Simulation summary

When an N dangling bond (backed by two Ga and one Al) (charge -1; 1.0 Å into the Al0.25Ga0.75N from the interface at the N face (000-1) of Al0.25Ga0.75N; nearest its centre are N at 0.0 Å, Al at 1.8 Å and Ga at 1.8 Å) in a stack of SiO2 on the polar faces of Al0.25Ga0.75N is calculated with PBEsol on HSE06 geometries (remark: atoms' shifts narrowly missed their lab check; one small model of the interface), the initial-state N 1s core-level shift (CLS) in binding energy due to the defect for a single atom at 3.1 Å from its centre (lower in value of 2 inequivalent sites there) is -0.70 eV, the defect-induced initial-state N 1s binding-energy shift averaged over 2 atoms 3.1 Å from the defect center (higher-valued of 2 site types at that distance) is -0.50 eV, the mean initial-state N 1s core-level shift (CLS) in binding energy due to the defect for 3 atoms at 3.2 Å from its centre is -0.52 eV, the initial-state O 1s XPS shift produced by the defect at a single atomic site 3.2 Å from its center is -0.79 eV, the initial-state N 1s XPS shift produced by the defect at a single atomic site 3.3 Å from its center is -0.52 eV and the initial-state O 1s XPS shift produced by the defect at a single atomic site 3.4 Å from its center is -0.66 eV. We ran PBEsol on HSE06 geometries on interstitial H (charge +1; 1.9 Å into the amorphous Si3N4 from the interface at the N face (000-1) of GaN; nearest its centre are H at 0.0 Å, N at 1.0 Å and H at 1.7 Å) in a stack of Si3N4/GaN structure with polar interfaces (remark: atoms' shifts narrowly missed their lab check; one small model of the interface) and found that its initial-state N 1s XPS shift produced by the defect at a single atomic site 3.0 Å from its center is 0.38 eV, its initial-state N 1s XPS shift produced by the defect at a single atomic site 3.1 Å from its center is -0.06 eV, its initial-state Si 2p XPS shift produced by the defect at a single atomic site 3.1 Å from its center is 0.39 eV, its initial-state N 1s XPS shift produced by the defect at a single atomic site 3.3 Å from its center is 0.28 eV, its defect-induced chemical shift of the nitrogen 1s binding energy (initial state, one atom, 3rd highest value among 3 environments at 3.4 Å from the defect centre) is -0.12 eV and its defect-induced N 1s core-level binding energy shift (initial-state approximation, single atom at 3.4 Å from the defect centre, 2nd highest in value of 3 groups there) is 0.31 eV. When interstitial H (charge +1; 1.8 Å into the amorphous Si3N4 from the interface at the metal face (0001) of Al0.25Ga0.75N; nearest its centre are H at 0.0 Å, N at 1.0 Å and H at 1.6 Å) in a stack of Si3N4/Al0.25Ga0.75N structure with polar interfaces is calculated with PBEsol on HSE06 geometries (remark: atoms' shifts narrowly missed their lab check; one small model of the interface; includes a wider rearrangement of the stack; a bond of the stack has broken), the initial-state N 1s XPS shift produced by the defect at a single atomic site 3.4 Å from its center is 0.77 eV. When interstitial H (charge -1; 1.0 Å into the Si from the interface; nearest its centre are H at 0.0 Å, Si at 1.5 Å and N at 2.2 Å) in a stack of Si3N4/Si(001) stack is calculated with PBEsol on HSE06 geometries (remark: atoms' shifts narrowly missed their lab check; one small model of the interface), the initial-state N 1s XPS shift produced by the defect at a single atomic site 3.4 Å from its center is -0.12 eV, the initial-state N 1s XPS shift produced by the defect at a single atomic site 3.6 Å from its center is -0.32 eV and the initial-state Si 2p XPS shift produced by the defect at a single atomic site 3.7 Å from its center is -0.17 eV.